Calculated properties

According to WC, the (101) surface of Ba2La4Sb3O2 (I4/mmm) (14.5 Å film) has a vacuum work function of 1.43 eV. According to r2SCAN, orthorhombic MgScZr2 (Pmm2) has an average volume per atom of 23.4 Å³ per atom. According to mBEEF, a neutral Rh vacancy defect in tetragonal RhCoNiAl (I-4m2) (32-atom cell) has a density of states within about 0.4 eV of the Fermi energy of 0.641 states/eV per atom, a spin polarisation in the vicinity of the Fermi level of -43.64 %, a net spin magnetization integrated over the cell of 20.68 μ_B and a highest spin magnetic moment among all atomic sites of 1.875 μ_B. At the mBEEF level, a Cu substitutional on Sn in LiNbO3-type ZnSnO3 (R3c) (1 in 8) shows a net spin magnetization integrated over the cell of 1.003 μ_B and a highest spin magnetic moment among all atomic sites of 0.827 μ_B. At the HISS level, a (10-10)-oriented film of Cs2CaCdI6 (about 7 Å thick, with Br for the outermost I) shows a computed energy band gap of 4.27 eV. At the HSE06 level, orthorhombic La4AsPTe2 (Pmm2) shows a longitudinal wave velocity of the polycrystalline aggregate of 4.299 km/s, a speed of sound (shear waves, polycrystal) of 2.442 km/s and a Debye temperature ΘD from the average sound velocity of 257.0 K. According to BLYP, hexagonal ZrTaW4 (P6_3mc) has a density of states within about 0.4 eV of the Fermi energy of 0.662 states/eV per atom. According to HISS, La substituting for Ba in Ba2Ti5O9 (P4/mmm) (1 in 4) has a density of states within about 0.4 eV of the Fermi energy of 0.197 states/eV per atom. At the HSE06 level, a Cd substitutional on Hg in monoclinic HgZn2Se3 (Cc) (1 in 6) shows a ΔE_sub of -0.90 eV. At the PET-OMat-S (machine-learned potential) level, Ag2GaS3 (Cc) shows a G_VRH of 13.37 GPa, a modulus of elasticity (Hill average) of 37.24 GPa, a Poisson's ratio from the Hill-averaged bulk and shear moduli of 0.392, a longitudinal wave velocity of the polycrystalline aggregate of 4.013 km/s, a speed of sound (shear waves, polycrystal) of 1.689 km/s and a Debye temperature ΘD from the average sound velocity of 201.3 K. According to HSE12, the (110) surface of V3GaC (Cmcm) (11.3 Å film) has a vacuum work function of 3.62 eV. According to PBEsol, α-OsP4 (010) (18.7 Å film) has a γ_surf of 1.71 J/m2.